{"compound": "FeSi-type PtAl", "system": "uniaxial strain ∥ [001]: -1.6%", "method": "MEAM (force field)", "atomic volume [Å3/atom]": 14.4}
{"compound": "YbCuIn5", "space_group": "P4/mmm", "method": "GGA-PBEsol", "E_form [eV atom⁻¹]": -0.26}
{"compound": "La2Zn5Al3", "space_group": "P-4m2", "system": "external pressure of 1.5 GPa", "method": "HISS+SOC", "remark": "doubtful", "density of states within about 0.2 eV of the Fermi energy [states/eV per atom]": 0.299}
{"compound": "A15 V3Au", "method": "r2SCAN+rVV10", "density of states within about 0.2 eV of the Fermi energy [states/eV per atom]": 1.593}
{"compound": "MgHg2Zn2Se5", "space_group": "R3m", "method": "GGA-PBEsol", "remark": "without LO-TO splitting", "top zone-centre optical mode [1/cm]": 300}
{"compound": "La2IrO5", "space_group": "I4/m", "method": "GGA-PBEsol", "atomic volume [Å3/atom]": 14.4}
{"compound": "Co3Pt2Al3", "space_group": "R-3m", "method": "SCAN+rVV10", "remark": "doubtful: it includes the strain energy of another functional's geometry", "E_form [eV atom⁻¹]": -0.55}
{"compound": "Pb2Cd2S3Te", "space_group": "P4mm", "method": "HSE", "remark": "doubtful: it includes the strain energy of another functional's geometry", "E_form [eV atom⁻¹]": -0.45}